First-principles data

Calculations on HCOOH* → HCO* + OH* on the Ir(211) surface with 1.6 (EtCp) nm⁻² preadsorbed (A = 1.82 nm²) with harmonic transition-state theory on r2SCAN+rVV10//rev-vdW-DF2 (remark: the same calculation in rev-vdW-DF2 missed its lab check on clean surfaces' barriers; any barrier to entering the layer is left out) yield a base-10 logarithm of the reaction probability per incident gas molecule at 300 °C, if not blocked by the layer of 0.0.

With B3LYP-D4/C-PCM, we obtain for TS3 (Ga(OH)2(H2O)-AsH2 + HF, Ga–As cleavage path, GaAs cluster model, aq.) (6 further explicit waters, etchant at 1 mol/L, a path on which the metal first binds the new group; at this point: Ga-As breaks) a Ga–As distance to the leaving group of 3.041 Å and an abs(ν_imag) of 37 cm⁻¹.

Calculations on an O vacancy near the Al2O3/4H-SiC(0001) interface (0.5 Å into the amorphous Al2O3 from interface 2, the C face, (000-1), of 4H-SiC against Al2O3, total charge +1, reaction: H in the O vacancy → the vacancy + H on a nearby anion) with HSE06 + transition-state theory with a kT/h prefactor (remark: one path at one site in one model; the reactants have a lower arrangement; not checked against measurements) yield a decadic logarithm of the forward rate constant in 1/s, corrected for zero-point energy, at 125 °C of -15.3 and a decadic logarithm of the forward rate constant in 1/s, corrected for zero-point energy, at 400 °C of -3.6.

With r2SCAN + one-dimensional multiphonon theory with HSE06 coupling, we obtain for a substitutional arsenic impurity at the oxygen site (As_{O}) in m-zirconia (on O bonded to 3 Zr at 2.09 Å on average, magnetization 1 μB per cell at charge +2 and 0 μB per cell at charge +1) (remark: it has rearranged away from the named sites; one charge is never the lowest (negative U); other routes probably dominate; depends on where the coupling is taken; such values missed their lab check badly, and real capture can be far faster) a direct multiphonon electron capture cross-section at 300 K, charge state +2 of 1.1e-19 cm².

Calculations on a C atom (in C4H12NSi; bonded to 3 H and N; C-N 1.47 Å) of reacted SiMe2(NMe2)2 (split into C4H12NSi (on Ta) and C2H6N (on Ta)) on bare θ-TaN(0001), ending in Ta (adsorbate coverage of 1.12 per nm²) with r2SCAN+rVV10 (remark: the surface is metastable, as it has a lower form; other products may be lower) yield a shortest C-H bond distance of 1.09 Å, a d_max(C–H) of 1.10 Å and a height above the topmost non-hydrogen atom of the adsorbate-free surface of 3.1 Å.

With r2SCAN, we obtain for a hydrogen–aluminum defect pair (H_{i}–Al_{La}) in hexagonal lanthanum oxide (P-3m1, no. 164) (in the q = +1 charge state) an avg. Bader charge (2 La sites, 4.6 Å from defect center) of 2.11 e.

With r2SCAN on HSE06 geometries, we obtain for a niobium–lutetium defect pair (Nb_{Hf}–Lu_{Hf}) in monoclinic hafnium oxide (P21/c, no. 14) (charge +1, spin 1/2, about C1 symmetry, nucleus: O with 2 Hf at 2.14 to 2.16 Å and 1 Lu at 2.33 Å, with the most spin) (remark: in a test radical the isotropic part was over 25% off the all-electron value) a ¹⁷O isotropic hyperfine coupling constant of -76.8 MHz and an anisotropic ¹⁷O hyperfine coupling constant b (A∥ = a + 2b) of -97.3 MHz.

With r2SCAN, we obtain for Pd diffusion along the coincidence-site-lattice interface between Rh(111) and Al-terminated α-Al2O3(0001) (3:1 supercell match, relative rotation 30°, with the strain (-2.2% and -2.2%) applied to Al2O3) (remark: this method missed its lab check; an idealized interface; the cell's two interfaces act on each other across the thin layer) a relative energy of substitutional Pd, referenced to the most stable Pd state there of 0.00 eV and an energy of the Pd–vacancy complex on Rh sites above the most stable Pd configuration there of 0.93 eV.